GaN, In_{Ga}–N_{i} pair, N↑ − N↓ equivalent to 1 μB at q = +2 and 2 μB at q = +1 by DFT-r2SCAN (remark: the pair isn't bound at some charges; one charge would lose its carrier to a band; such barriers missed their lab check, and real ones can be far lower) → classical electron-capture energy barrier from the crossing of the configuration-coordinate curves, initial charge +2 0.62 eV, classical barrier for hole capture at charge state +1 (configuration-coordinate diagram) 0.20 eV
GaP, V_{Ga} defect, N↑ − N↓ equivalent to 1 μB at q = -2 and 0 μB at q = -3 by DFT-r2SCAN (remark: the carrier changes its orbital on the way; from an extrapolated curve; such barriers missed their lab check, and real ones can be far lower) → classical electron-capture energy barrier from the crossing of the configuration-coordinate curves, initial charge -2 0.47 eV
AlN, Ga_{Al}–V_{Al} pair, N↑ − N↓ equivalent to 2 μB at q = -1 and 1 μB at q = -2 by HISS (remark: from an extrapolated curve; such barriers missed their lab check, and real ones can be far lower) → classical electron-capture energy barrier from the crossing of the configuration-coordinate curves, initial charge -1 2.15 eV, classical barrier for hole capture at charge state -2 (configuration-coordinate diagram) 1.33 eV
hexagonal La2O3 (P-3m1), Fe on La's site, net spin 6 μB at charge +1 and 5 μB at charge 0 by DD-r²SCAN (remark: the host also self-traps holes; from an extrapolated curve; such barriers missed their lab check, and real ones can be far lower) → classical barrier for hole capture at charge state 0 (configuration-coordinate diagram) 0.01 eV
baddeleyite-type HfO2, N_{O}–N_{O} pair, O sites: CN = 4 to Hf, d_avg = 2.20 Å, and CN = 4 to Hf, d_avg = 2.20 Å, M = 1 μB (q = -1), 0 μB (q = -2), metastable at q = -2 by DFT-r2SCAN (remark: one charge is never the lowest (negative U); the pair isn't bound at some charges; such barriers missed their lab check, and real ones can be far lower) → classical electron-capture energy barrier from the crossing of the configuration-coordinate curves, initial charge -1 1.02 eV, activation barrier for capture of an electron at charge -1, Marcus model 1.39 eV
ordered Hf0.5Zr0.5O2 (Pc, no. 7), La_{Zr} defect, N↑ − N↓ equivalent to 1 μB at q = 0 and 0 μB at q = -1 by DFT-HSE06 (remark: the same atoms are lower as another defect; such barriers missed their lab check, and real ones can be far lower) → classical electron-capture energy barrier from the crossing of the configuration-coordinate curves, initial charge 0 1.35 eV
4H-SiC (P63mc), As on Si's site next to Cl on C's site, on the hexagonal site of C and the hexagonal site of Si, net spin 1 μB at charge +1 and 0 μB at charge 0 by DFT-HSE06 (remark: depends on the cell's size; such barriers missed their lab check, and real ones can be far lower) → classical electron-capture energy barrier from the crossing of the configuration-coordinate curves, initial charge +1 0.12 eV, activation barrier for capture of an electron at charge +1, Marcus model 0.02 eV
β-Ga2O3 (C2/m, no. 12), Al_{Ga}–V_{O} pair, with the O site 3-coordinated by Ga (⟨d⟩ = 1.91 Å) and the Ga site 6-coordinated by O (⟨d⟩ = 2.00 Å), net spin moment 0 μ_B at q = +2, 1 μ_B at q = +1, q = +2 metastable by DD-r²SCAN (remark: one charge is never the lowest (negative U); the pair isn't bound at some charges; one vibration describes it poorly; the host also self-traps holes; such barriers missed their lab check, and real ones can be far lower) → classical barrier for hole capture at charge state +1 (configuration-coordinate diagram) 0.98 eV
Si, C_{Si}–In_{Si} pair, N↑ − N↓ equivalent to 1 μB at q = 0 and 0 μB at q = -1 by DFT-HSE06 (remark: depends on the cell's size; from an extrapolated curve; such barriers missed their lab check, and real ones can be far lower) → classical electron-capture energy barrier from the crossing of the configuration-coordinate curves, initial charge 0 1.62 eV, classical barrier for hole capture at charge state -1 (configuration-coordinate diagram) 0.05 eV
ZnSe, Pb_{Zn} defect, N↑ − N↓ equivalent to 0 μB at q = +2 and 1 μB at q = +1 by HISS (remark: from an extrapolated curve; such barriers missed their lab check, and real ones can be far lower) → classical electron-capture energy barrier from the crossing of the configuration-coordinate curves, initial charge +2 1.36 eV
sinoite (Si2N2O), Ge_{Si} defect, N↑ − N↓ equivalent to 0 μB at q = 0 and 1 μB at q = -1 by DD-r²SCAN (remark: one charge is never the lowest (negative U); from an extrapolated curve; such barriers missed their lab check, and real ones can be far lower) → classical electron-capture energy barrier from the crossing of the configuration-coordinate curves, initial charge 0 0.19 eV, activation barrier for capture of an electron at charge 0, Marcus model 0.18 eV, activation barrier for capture of a hole at charge -1, Marcus model 2.26 eV
MgO, Cu_{Mg} defect, N↑ − N↓ equivalent to 1 μB at q = 0 and 0 μB at q = -1 by DFT-HSE06 (remark: such barriers missed their lab check, and real ones can be far lower) → classical electron-capture energy barrier from the crossing of the configuration-coordinate curves, initial charge 0 0.31 eV, activation barrier for capture of an electron at charge 0, Marcus model 0.31 eV, activation barrier for capture of a hole at charge -1, Marcus model 1.02 eV
cubic Y2O3 (Ia-3, no. 206), Sb_{Y} defect, at the Y site with 6 O neighbors (average distance 2.28 Å), spin moment 0 μB in the 0 charge state and 1 μB in the -1 charge state, with the 0 charge state in a metastable structure by DD-r²SCAN (remark: one charge is never the lowest (negative U); one vibration describes it poorly; such barriers missed their lab check, and real ones can be far lower) → classical electron-capture energy barrier from the crossing of the configuration-coordinate curves, initial charge 0 0.05 eV, activation barrier for capture of an electron at charge 0, Marcus model 0.02 eV
zircon-type HfSiO4, Ni_{Hf} defect, N↑ − N↓ equivalent to 2 μB at q = -2 and 1 μB at q = -3 by DFT-r2SCAN (remark: the carrier changes its orbital on the way; a real capture probably passes through an excited state; from an extrapolated curve; such barriers missed their lab check, and real ones can be far lower) → classical electron-capture energy barrier from the crossing of the configuration-coordinate curves, initial charge -2 0.16 eV, activation barrier for capture of an electron at charge -2, Marcus model 0.14 eV
CdTe, Zr_{Cd} defect, N↑ − N↓ equivalent to 0 μB at q = +2 and 1 μB at q = +1 by DFT-r2SCAN (remark: such barriers missed their lab check, and real ones can be far lower) → classical electron-capture energy barrier from the crossing of the configuration-coordinate curves, initial charge +2 0.07 eV, activation barrier for capture of an electron at charge +2, Marcus model 0.07 eV, classical barrier for hole capture at charge state +1 (configuration-coordinate diagram) 0.34 eV, activation barrier for capture of a hole at charge +1, Marcus model 0.30 eV
rhombohedral LaAlO3, Co_{Al} defect, N↑ − N↓ equivalent to 3 μB at q = -1 and 2 μB at q = -2 by DFT-r2SCAN (remark: such barriers missed their lab check, and real ones can be far lower) → classical electron-capture energy barrier from the crossing of the configuration-coordinate curves, initial charge -1 0.04 eV, activation barrier for capture of an electron at charge -1, Marcus model 0.04 eV
zircon (ZrSiO4), P_{Si} defect, N↑ − N↓ equivalent to 0 μB at q = +1 and 1 μB at q = 0 by HISS (remark: one charge is never the lowest (negative U); the carrier changes its orbital on the way; from an extrapolated curve; such barriers missed their lab check, and real ones can be far lower) → classical electron-capture energy barrier from the crossing of the configuration-coordinate curves, initial charge +1 0.00 eV
alpha-quartz SiO2 (P3221), Al on Si's site next to Zr on Si's site, net spin 2 μB at charge +1 and 1 μB at charge 0, in a metastable form at charge +1 by DFT-HSE06 (remark: the same atoms are lower as another defect; from an extrapolated curve; such barriers missed their lab check, and real ones can be far lower) → classical barrier for hole capture at charge state 0 (configuration-coordinate diagram) 0.22 eV, activation barrier for capture of a hole at charge 0, Marcus model 0.23 eV
bixbyite In2O3, Au_{In} defect, at the In site with 6 O neighbors (average distance 2.18 Å), spin moment 1 μB in the +1 charge state and 0 μB in the 0 charge state, with the 0 charge state in a metastable structure by DD-r²SCAN (remark: one charge is never the lowest (negative U); such barriers missed their lab check, and real ones can be far lower) → classical electron-capture energy barrier from the crossing of the configuration-coordinate curves, initial charge +1 0.01 eV, activation barrier for capture of an electron at charge +1, Marcus model 0.02 eV
theta-Al2O3, N_{O} defect, at the O site with 4 Al neighbors (average distance 1.93 Å), spin moment 1 μB in the 0 charge state and 0 μB in the -1 charge state, with the 0 charge state in a metastable structure by DD-r²SCAN (remark: from an extrapolated curve; such barriers missed their lab check, and real ones can be far lower) → classical barrier for hole capture at charge state -1 (configuration-coordinate diagram) 0.49 eV
zinc-blende ZnS, Pb_{Zn} defect, N↑ − N↓ equivalent to 1 μB at q = +1 and 0 μB at q = 0 by DD-r²SCAN (remark: such barriers missed their lab check, and real ones can be far lower) → classical barrier for hole capture at charge state 0 (configuration-coordinate diagram) 0.70 eV, activation barrier for capture of a hole at charge 0, Marcus model 0.46 eV
β-Si3N4, Ge_{Si}–Hf_{Si} pair, N↑ − N↓ equivalent to 0 μB at q = 0 and 1 μB at q = -1 by HISS (remark: one charge is never the lowest (negative U); the pair isn't bound at some charges; such barriers missed their lab check, and real ones can be far lower) → classical electron-capture energy barrier from the crossing of the configuration-coordinate curves, initial charge 0 0.08 eV, activation barrier for capture of an electron at charge 0, Marcus model 0.02 eV
zinc-blende SiGe (F-43m), Au on Si's site, an ordered alloy, net spin 0 μB at charge -1 and 1 μB at charge -2 by DFT-r2SCAN (remark: the spin is unsure; the same atoms are lower as another defect; one charge would lose its carrier to a band; such barriers missed their lab check, and real ones can be far lower) → classical electron-capture energy barrier from the crossing of the configuration-coordinate curves, initial charge -1 0.03 eV, activation barrier for capture of an electron at charge -1, Marcus model 0.03 eV, activation barrier for capture of a hole at charge -2, Marcus model 1.59 eV
alpha-quartz GeO2, Mg_{Ge} defect, N↑ − N↓ equivalent to 0 μB at q = 0 and 1 μB at q = -1, higher-lying local minimum at q = 0 by DFT-HSE06 (remark: it has rearranged away from the named sites; a lower electronic state was found; one vibration describes it poorly; from an extrapolated curve; such barriers missed their lab check, and real ones can be far lower) → classical electron-capture energy barrier from the crossing of the configuration-coordinate curves, initial charge 0 0.08 eV